According to r2SCAN, GaZnCuIr (space group I4̄m2) has a heat of formation of -0.26 eV atom⁻¹.
According to r2SCAN+rVV10, Nb₂Cr₂C₃Si (space group P3m1) has a heat of formation of -0.29 eV atom⁻¹.
At the vdW-DF3-opt2 level, Ba₂TeH₂ (space group I4/mmm) (remark: doubtful: it includes the strain energy of another functional's geometry) shows a heat of formation of -1.10 eV atom⁻¹.
At the vdW-DF-C09 level, Al₂GaCuIr₂Ti₃ (space group Amm2) (remark: doubtful: it includes the strain energy of another functional's geometry) shows a heat of formation of -0.68 eV atom⁻¹.